Q: What does r2SCAN meta-GGA give for an interstitial Pd solute atom in hydrogenated amorphous silicon carbonitride SiCN:H (39% H) (charge 0, mean over cells' lowest sites) (remark: this method missed its lab check; the glass is a bond-switching model)?
A: The NN distance around Pd is 1.69 Å.

Task: estimate the r2SCAN meta-GGA result for Pd on Si's site at the Frank partial of interstitial type in Si (space group Fd-3m) (Burgers vector 1/3⟨111⟩, line along ⟨110⟩, fault plane (111), core structure: 5/7 ring, with every atom fourfold, one defect per 15.4 Å of line).
Answer: nearest-neighbor distance of Pd in bulk, q = 0 2.34 Å, Löwdin atomic charge on Pd in the bulk (q = 0) 0.38 e and relaxation volume in the bulk, charge state 0 -2.1 Å^3